{"formula": "Al2CuNaTe4", "sg": "C2/m", "xc": "DD-RSH-CAM with spin-orbit coupling", "calculated minimum direct energy gap less the fundamental gap with the dielectric-dependent range-separated hybrid DD-RSH-CAM [eV]": 0.00}